Calculated properties

C8H10O3 in #2 by r2SCAN+rVV10 shifted to the HSE06 gap → refractive index at long wavelengths 1.65, electronic permittivity 2.74, refractive index at 589 nm 1.68, birefringence at long wavelengths 0.228, birefringence at 589 nm 0.248, Abbe number 36
In6Bi in #148 by DFT (r2SCAN) → mean Bader charge (In) 0.03 e, mean Bader charge (Bi) -0.17 e
ZrSn(BO3)2 in #148 by r2SCAN shifted to the HSE06 gap → refractive index at 589 nm (across c) 2.09, refractive index at 589 nm (along c) 2.02
Y6As3P2Se in #12 by DFT (r2SCAN) → plasma frequency 3.29 eV, rms Fermi velocity 7.80 ×10⁵ m/s, resistivity times mean free path 36.6 ×10⁻¹⁶ Ω m², lowest plasma frequency 2.86 eV, highest plasma frequency 3.58 eV, resistivity times mean free path along best axis 32.0 ×10⁻¹⁶ Ω m²
Pd3PtAg3 in #148 by DFT (r2SCAN) → states at the Fermi level 0.69 per eV per atom
Cu6AuZn2 in #12 by DFT (r2SCAN) (remark: metallic, and in good metals electrons carry most of the heat) → bulk over shear modulus 3.58, longitudinal sound speed 4.44 km/s, transverse sound speed 2.00 km/s, mean sound speed 2.26 km/s, Debye temperature 289 K, minimum lattice thermal conductivity 0.87 W/(m K)
Hf3Rh2C2 in #139 by DFT (r2SCAN) → elastic constant (C11) 391 GPa, elastic constant (C12) 163 GPa, elastic constant (C13) 106 GPa, elastic constant (C33) 449 GPa, elastic constant (C44) 86.5 GPa, elastic constant (C66) 163 GPa
Mg6ZnFeO8 in #65 by r2SCAN+U shifted to the HSE06 gap → refractive index at 589 nm (along a) 1.86, refractive index at 589 nm (along b) 1.85, refractive index at 589 nm (along c) 1.85
K2HgBr2F2 in #139 by r2SCAN+rVV10 → electron density of states mass 0.51 m_e, effective density of conduction states at 300 K 9.2e+18 per cm³, distance to the next conduction band 3.77 eV, hole mass 2.8 m_e, hole density of states mass 9.2 m_e, effective density of valence states at 300 K 7e+20 per cm³
elpasolite K2NaCrF6 by r2SCAN+U → effective density of valence states at 300 K 2.5e+21 per cm³, distance to the next valence band of its spin 0.00 eV, distance to the valence top of the other spin 2.28 eV
Li3Mo(PO4)2 in #12 by r2SCAN+U → hole mass (at 3° from the normal to the bc plane) 6.2 m_e, hole mass (along b) 12 m_e
YNi4As in Cmmm by DFT (r2SCAN) → states at the Fermi level 0.69 per eV per atom
ZrSiSb in #129 by DFT (r2SCAN) → states at the Fermi level 0.33 per eV per atom
Cu6ZnO8 in Fm-3m by DFT (r2SCAN) → mean spins with what they induce (Cu) 0.54 μB
CaTi2O4 in #62 by r2SCAN+U → largest spin moment within a sphere 0.66 μB, best other order less best altermagnet -37 meV per magnetic atom
CsTlMn2Br6 in #15 by r2SCAN+U+rVV10 → mean spins with what they induce (Mn) 5 μB
Mg6AuGa2 in #189 by DFT (r2SCAN) → elastic constant (C11) 114 GPa, elastic constant (C12) 34.2 GPa, elastic constant (C13) 38.7 GPa, elastic constant (C33) 65.4 GPa, elastic constant (C44) 27.8 GPa
Rb3CePu2Te6 in #12 by r2SCAN+rVV10 → mean Bader basin volume (Rb) 30.0 Å³, mean Bader basin volume (Ce) 23.1 Å³, mean Bader basin volume (Pu) 23.8 Å³, mean Bader basin volume (Te) 51.1 Å³
Y4GeSiS2 in #119 by DFT (r2SCAN) → mean Bader basin volume (Y) 15.7 Å³, mean Bader basin volume (Ge) 33.6 Å³, mean Bader basin volume (Si) 33.6 Å³, mean Bader basin volume (S) 28.4 Å³
Y2ScFe9 in R-3m by DFT (r2SCAN) → elastic constant (C11) 181 GPa, elastic constant (C12) 82.1 GPa, elastic constant (C13) 67.4 GPa, elastic constant (C33) 224 GPa, elastic constant (C44) 44.2 GPa, elastic constant (C14) 5.0 GPa
Ba2RhIr3Sn4 in #115 by DFT (r2SCAN) → mean Bader charge (Ba) 1.29 e, mean Bader charge (Rh) -0.65 e, mean Bader charge (Ir) -1.27 e, mean Bader charge (Sn) 0.47 e
Ni4Ge3Si in #6 by hybrid DFT (HSE06) → calculated band gap 0.00 eV
Ni12IrCu3 in #123 by DFT (r2SCAN) → site moments (Ir) 0.79 μB
Rh2MnSb in I4/mmm by DFT (r2SCAN) → interband ε2 (3 eV) 15, interband ε2 (5 eV) 7.9